First-principles data

Compound; Symmetry; Method; Remark; Average DOS within approximately ±0.2 eV of the Fermi level [states/eV per atom]
rhombohedral Zr5Al2C3; R-3m; r2SCAN meta-GGA; doubtful; 0.255